Simulation summary

α-cristobalite SiO₂(101) surface with 4.9 single silanol groups per nm², O atom (in C3H11AlNO3; bonded to O and Al; accepting an H bond from O) of the adsorbed product of the step O-AlH2(NMe3)* + O3 → O-AlH(NMe3)(OOOH)* (earlier: AlH3(NMe3) binds at O-H and loses H as H2), coverage 0.61 per nm² / r2SCAN on r2SCAN+rVV10 geometries (remark: the product may have lower forms; less sure, as electrons probably drifted into a level that the hole pulls down) / Bader atomic charge q(O) in the core-hole final state, hole charge counted: -0.41 e / gain in QTAIM electron population of the adsorbate due to the core hole (exaggerates the charge transfer): 0.12
amorphous oxide with a metal composition of In:Ga:Zn = 3:1:2, Ga atom (bonded to 4 O; 3.72 Å from the defect) at interstitial H (charge -1; as H on metal; nearest metals Zn at 1.6 Å, Zn at 1.8 Å, Zn at 3.0 Å, Zn at 3.6 Å and Ga at 3.7 Å) / DFT-r2SCAN (remark: such values missed their lab check; a learned potential made the glass; usually not the lowest form at this charge; includes a lasting rearrangement of the glass) / ⁷¹Ga quadrupolar coupling constant C_Q: 24.4 MHz / EFG tensor asymmetry: 0.27
the reaction CH3CH2I* → CH3CHI* + H* on W(110) / harmonic transition-state theory on RPBE//rev-vdW-DF2 (remark: the path may rise further; only an estimate, as no saddle converged; a reactant or product has no intact minimum; further bonds break past the saddle) / log10 k_f(200 °C) in s⁻¹: 10.1 / log10 k_f(300 °C) in s⁻¹: 10.4 / log10 k_f(400 °C) in s⁻¹: 10.6 / base-10 logarithm of the reactive sticking coefficient at 300 °C: -1.6
m-HfO₂, Lu_Hf-Nb_Hf, charge -1, spin 1/2, about C1 symmetry, nucleus: Hf with 7 O at 2.04 to 2.24 Å, 3.41 Å from the atom with the most spin / PBEsol on HSE06 geometries / integrated spin magnetization in the atom's Voronoi volume: 0.010 electrons
HfF₄ (100) with one HfF₄ unit added, reaction Hf(CO)2* + 4 F* → HfF4(CO)2(g) at the added Hf atom (originally bonded to 6 F), 1.52 nm² cell / ωB97M-V//r2SCAN+rVV10 (remark: not checked against measurements) / E_des(etch product): 2.46 eV
Mo diffusion along the coincidence interface of Ru(0001) with β-Si3N4(0001), matched at 25:3 surface cells, rotated by 30°, Si3N4 strained by 2.6% and 2.6% / DFT-PBEsol (remark: the same calculation in r2SCAN missed its lab check; an idealized interface) / migration energy of the Mo–vacancy pair on Ru sites along [2-1-10]: 2.76 eV / migration energy of the Mo–vacancy pair on Ru sites along [01-10]: 2.76 eV / E_m of the Mo interstitial/interstitialcy along [2-1-10]: 3.42 eV / E_m of the Mo interstitial/interstitialcy along [01-10]: 3.42 eV
intermediate state in Si-O bond cleavage by F⁻(aq) in SiO₂ modeled as the cluster Si(OSiH₃)(OH)₂-OSiH₃, 1 further explicit water, etchant at 1 mol/L, associative path; at this point: adduct / ωB97M-V/SMD//B3LYP-D4 / bond order (Wiberg) of the Si–O linkage to the departing fragment: 0.53 / IAO charge on the central Si atom: 1.89 e / leaving-oxygen IAO charge: -1.02 e / Wiberg bond order (WBO) of the new silicon–fluorine bond: 0.45
N absorbed interstitially just beneath the CoSi(100) surface with Co/Si termination, the most weakly bound atom of an adsorbed layer of 10.3 N atoms/nm² (8 per cell), with the others left on the surface, most stable site 2.15 to 4.3 Å deep / r2SCAN+rVV10 on rescaled rev-vdW-DF2 geometries (remark: the same calculation in rev-vdW-DF2 missed its lab check on pure metals; the slab may have a lower magnetic state; a whole plane shifted sideways, so it may depend on the slab's size; metastable, as a structure with a displaced host atom lies over 1 eV lower; reference state: metastable, as a structure with another adatom moved lies over 1 eV lower) / E_rel with respect to N_ads: 2.11 eV
c-BN, point defect Vac_N, net spin 1 μB at charge +2 and 0 μB at charge +1 / DFT-HSE06 / transition level ε(+/2+) measured from the VBM: 0.64 eV / transition level ε(+/2+) measured down from the CBM: 5.14 eV
interstitial H near the interface of Si3N4 on the polar faces of Al0.25Ga0.75N, 0.1 Å into the amorphous Si3N4 from interface 2, the N face, (000-1), of Al0.25Ga0.75N against Si3N4, bonded to 1 N at charge +1, bonded to 1 Si at charge -1 / DFT-HSE06 (remark: one site in one model; a metastable level; includes a wider rearrangement of the stack; the H stays a proton, with its electrons on the stack's own atoms; its depth differs with its charge; this method missed its lab check; includes rebonding) / trap energy E_T − E_v in Al₀.₂₅Ga₀.₇₅N band-edge reference, vertical transition 0 → -1: 4.46 eV / ionic relaxation energy in charge state -1 after a vertical transition from charge state 0: 2.60 eV / trap energy E_T − E_v in Al₀.₂₅Ga₀.₇₅N band-edge reference, vertical transition -1 → 0: 0.95 eV / ionic relaxation energy in charge state 0 after a vertical transition from charge state -1: 0.92 eV / configuration coordinate displacement ΔQ for the 0/-1 transition: 5.3 amu^½ Å
the aqueous cleavage of the Si-N bond of Si(NHSiH3)(NH2)2-NHSiH3 (a cluster model of silicon nitride) by HO2⁻ (keeping its O-O bond), 3 further explicit waters, etchant at 1 mol/L, associative path / ωB97M-V/C-PCM//B3LYP-D4 (remark: this method missed its lab check; in ωB97M-V/SMD it lies below a neighboring minimum, so is no barrier from that side) / free energy of the Si–O bond-forming transition state TS1 relative to the isolated reactants at 25 °C: 40.6 kJ mol⁻¹
CH₄ on GaN(0001) carrying Cl at a 3:4 ratio to the top Ga atoms, coverage 0.95 per nm², intact / RPBE-D3//r2SCAN+rVV10 (remark: not checked against measurements; the slab has an unscreened polarization field) / adsorption energy E_ads (negative = exothermic): -0.13 eV
dissociation of adsorbed CH₃CH₂OH into adsorbed CH₂CH₂OH and H on Mo(110) with 1.7 preadsorbed ethylbenzene molecules per nm², 1.75 nm² cell, PhEt: ethylbenzene / harmonic transition-state theory on r2SCAN+rVV10//rev-vdW-DF2 (remark: the same calculation in rev-vdW-DF2 missed its lab check on clean surfaces' barriers; the search may have missed a lower arrangement of the layer) / log10 k_f(200 °C) in s⁻¹: 5.9 / log10 k_f(300 °C) in s⁻¹: 6.9 / log10 k_f(400 °C) in s⁻¹: 7.6 / log₁₀(k_−1/s⁻¹), reverse step, per site with θ = 1 for each reacting adsorbate, T = 300 °C: 1.5
reaction Rh(C2H4)2(acac)* → Rh(C2H4)2* + acac* on Rh(211) precovered with 7.9 NH per nm², 1.78 nm² cell, acac: acetylacetonate / RPBE//rev-vdW-DF2 (remark: the reactant is unbound in this method, so this means little) / forward activation barrier from the adsorbed reactant: 2.01 eV
the aqueous cleavage of the Sn-O bond of Sn(OH)-OSnOH (a cluster model of SnO) by acid hydrolysis with H3O⁺, 3 further explicit waters, etchant at 1 mol/L, hydrolysis / ωB97M-V/SMD//B3LYP-D4 (remark: this method missed its lab check; rough, as its top isn't a saddle; the metal has fewer neighbors than in many solids, so may react far more easily than its film; the metal may hold too few waters; ωB97M-V's barriers on metals are below measured ones; forms with a further bridge, which can be much lower, were left out) / Gibbs free energy barrier at 25 °C (largest rise from the reactants or any preceding minimum): 38.3 kJ mol⁻¹ / per-bond log10 TST rate (rate in s⁻¹) for 1 M etchant at T = 25 °C: 6.1
the aqueous cleavage of the Si-N bond of Si(NH2)F2-NHSiH3 (a cluster model of silicon nitride) by H2F3⁻, 3 further explicit waters, etchant at 1 mol/L, associative path / ωB97M-V/SMD//B3LYP-D4 (remark: this method missed its lab check) / G(reactant complex) − G(separated reactants) at 25 °C: 26.8 kJ mol⁻¹ / activation free energy ΔG‡ from the isolated reactants to TS1 at 25 °C (H transfer with formation of the Si-F bond): 34.2 kJ mol⁻¹ / Gibbs energy change from the separated reactants to the first intermediate (adduct) at 25 °C: -2.0 kJ mol⁻¹ / TS2 free energy vs. free reactants (3 H transfers, 25 °C): 12.6 kJ mol⁻¹ / G(INT2, adduct) − G(separated reactants) at 25 °C: -47.4 kJ mol⁻¹ / free energy of the Si–O bond-forming transition state TS3 relative to the isolated reactants at 25 °C: -18.9 kJ mol⁻¹
reaction Ni(CH2CHCH2)(Cp)* → Ni(CH2CHCH2)* + (Cp)* on Ni/Si-terminated NiSi(111) precovered with 2.6 H per nm², 1.16 nm² cell / r2SCAN+rVV10//rev-vdW-DF2 (remark: the same calculation in rev-vdW-DF2 missed its lab check on clean surfaces' barriers; the barrier may be too high, as the path starts above the reactants' lowest state; the layer rearranges into a higher form than its reference, and a lower one may exist; DFT didn't follow the whole path) / energy of the activated complex relative to the reactant in the gas phase: -0.75 eV
cubic Sc₂O₃, point defect Ni_Sc, on the 8a site with 6 O neighbours at a mean 2.12 Å / DFT-HSE06 (remark: less sure for a partly filled d or f shell; a charge may not be stable; the host's gap may be too narrow; this method missed its lab check) / transition level ε(2−/−) measured from the VBM: 5.52 eV / transition level ε(2−/−) measured down from the CBM: 0.19 eV
Si–Si bond-breaking reaction of OH⁻ with SiH₃-SiH₃, a cluster model for silicon, in water, no further explicit waters, etchant at 1 mol/L, associative path / r2SCAN-D4/SMD//B3LYP-D4 (remark: this method missed its lab check; the vibrations don't confirm a saddle; with so few waters the separated reactants lie too high, so the etchant seems too reactive) / free energy of the Si–O bond-forming transition state TS1 relative to the isolated reactants at 25 °C: 25.4 kJ mol⁻¹
shorted FeCAP made of (001)-oriented Pca21 Hf₀.₅Zr₀.₅O₂ and Mo(110) electrodes, 8 cation planes thick, ordered alloy, bcc Mo strained to fit the film, abrupt single-domain model, polarization counted from cubic fluorite, with 1/2 O added and 1/2 H added for each outermost cation at its top interface / r2SCAN+rVV10 (remark: not checked against measurements; such voltages were far off in lab checks, mostly with the wrong sign) / built-in voltage V_bi (top minus bottom electron barrier, D = 0): 0.10 V
bare (0001) face of beta-Si₃N₄, surface N atom (bonded to 2 Si, and to W of the adsorbate; 0.2 Å below the adsorbate-free surface's top heavy atom; one of 3 alike) beside intact adsorbed W(NtBu)2(NMe2)2, coverage 0.67 per nm² / r2SCAN on r2SCAN+rVV10 geometries (remark: the surface is metastable, as it has a lower form; partly dissociated, with a bond stretched by over 18%) / atoms-in-molecules (AIM) charge on N in the ground state: -2.11 e / Bader atomic charge q(N) in the core-hole final state, hole charge counted: -1.63 e / full span of initial-state N 1s XPS shifts within the set of like atoms (highest − lowest): 0.27 eV
the transition state for diffusion of H into the Al-terminated γ-TiAl(110) surface, indices of the four-atom cell, the most weakly bound atom of an adsorbed layer of 10.2 H atoms/nm² (7 per cell), with the others left on the surface, between its most stable site on the surface and that up to 2.15 Å deep / rev-vdW-DF2 (remark: rough, as the saddle is mainly a motion of other atoms) / lower of the two H vibrational frequencies perpendicular to the path (host atoms fixed): 1357 cm⁻¹ / higher frequency of the two H modes orthogonal to the reaction coordinate in a rigid host: 1510 cm⁻¹
amorphous oxide of In and Zn in the atomic ratio 1:3, In atom (bonded to 6 O; 3.16 Å from the defect) at an O vacancy with one H 3.5 Å away (charge -1; as H on metal; the missing O was bonded to 1 In and 3 Zn; the metals nearest to the vacant site are Zn at 1.5 Å, Zn at 2.0 Å, Zn at 2.1 Å, In at 2.1 Å and In at 3.5 Å) / HSE06 on r2SCAN geometries (remark: such values missed their lab check, which had only other elements; a learned potential made the glass; it may ionize in a larger cell; metals trap two of the electrons, and in HSE06 such forms are almost never as stable as charge +1) / ¹¹⁵In C_Q: -359 MHz
ZB InP, O_P-Hᵢ, charge +1, spin 1/2, about C3v symmetry, nucleus: H with 1 O at 0.99 Å, part of the defect and with the most spin / DFT-HSE06 (remark: this charge is never the stable one) / ¹H A-tensor principal component of least magnitude: 19.2 MHz / ¹H hyperfine parameter A_2 (principal values ordered by magnitude): -35.7 MHz / largest-magnitude eigenvalue of A(¹H): -35.7 MHz
amorphous oxide of In and Zn in the atomic ratio 5:1, In atom (bonded to 5 O; 3.99 Å from the defect) at interstitial H (charge -1; as H on metal; nearest metals In at 1.9 Å, In at 2.0 Å, In at 2.9 Å, Zn at 3.1 Å and Zn at 3.4 Å) / HSE06 on r2SCAN geometries (remark: such values missed their lab check, which had only other elements; a learned potential made the glass; usually not the lowest form at this charge; the sign means little, as η is near 1) / ¹¹⁵In C_Q: 149 MHz
BCl3 adsorbed on Co(0001), with a full layer of H in fcc hollows, coverage 1.19 per nm², intact / r2SCAN+rVV10 / deformation energy of the surface: 0.00 eV / adsorbate strain energy (distortion/interaction analysis): 0.00 eV / interaction energy of the deformed adsorbate and surface: -0.40 eV / non-local van der Waals contribution to the adsorption energy: -0.30 eV / ZPE change on adsorption: 0.01 eV / highest harmonic wavenumber of the adsorbate: 942 cm⁻¹
interstitial H near the interface of Al2O3 on cation-terminated In0.5Ga0.5As(001), 0.1 Å into the amorphous Al2O3 from interface 1, the upper cation-terminated (001) face of In0.5Ga0.5As against Al2O3, bonded to 1 O at charge +1, bonded to 1 O at charge -1 / DFT-HSE06 (remark: one site in one model; shallow levels aren't counted) / stable charge state across the In₀.₅Ga₀.₅As band gap: 1 e
PtAl₂ (Fm-3m), fluorite-type structure, under a constant hydrostatic tension of 2 GPa, in tension along [111], other stresses relaxed, stress and strain counted from the hydrostatic state / DFT-r2SCAN (remark: past the first instability in r2SCAN) / true tensile stress at 32.5% strain: 16.6 GPa / true tensile stress at 35% strain: 16.1 GPa
inward migration of S at the PtSi(011) surface with Si termination, axes b < a < c, 1.3 S atoms/nm², from its most stable site on the surface to that up to 2.37 Å deep / rev-vdW-DF2 (remark: not checked against measurements; the saddle leads to a state with a displaced host atom) / energy barrier for the entire pathway, neglecting zero-point vibrational energy: 3.90 eV / zero-point energy (ZPE) contribution to the activation barrier: 0 eV / attempt frequency at 300 °C: 1.1e+12 s⁻¹
reaction Ru(cyclo[C(C(CH3)2)CHCHC(CH3)CHCH])(chd)* → Ru(chd)* + cyclo[C(C(CH3)2)CHCHC(CH3)CHCH]* on Ru(10-11), chd: 1,3-cyclohexadiene / optB88-vdW//rev-vdW-DF2 (remark: the same calculation in rev-vdW-DF2 missed its lab check; an adsorbate's ring lies on the surface, and has nearly left its metal; the saddle has no imaginary mode on a rigid slab; the barrier may be too low, as DFT didn't follow the whole path) / forward activation barrier from the adsorbed reactant: 0.63 eV
GaAlSb2 (P-4m2), Ir on Ga's site, an ordered alloy / r2SCAN+rVV10 with HSE06 band edges (remark: a lower state may be missing; unreliable, as a larger cell changes the relaxation energy greatly) / reorganization energy for electron capture by the q = +1 defect: 0.19 eV / average phonon energy for electron capture in charge state +1: 15 meV
reaction NiCp(NO)* → Ni(NO)* + (Cp)* on Al/Ni-terminated NiAl(110) precovered with 3.0 (Cp) per nm², 1.64 nm² cell / harmonic transition-state theory on r2SCAN+rVV10//rev-vdW-DF2 (remark: the same calculation in rev-vdW-DF2 missed its lab check on clean surfaces' barriers; a lower path may have been missed; only an estimate, as no saddle converged; may be too fast, as any rise to the separated fragments isn't counted) / log10 k_f(200 °C) in s⁻¹: -12.3 / log10 k_f(300 °C) in s⁻¹: -7.6 / log10 k_f(400 °C) in s⁻¹: -4.2 / log10 of the reactive sticking probability at 300 °C, assuming no blocking by the layer: -8.7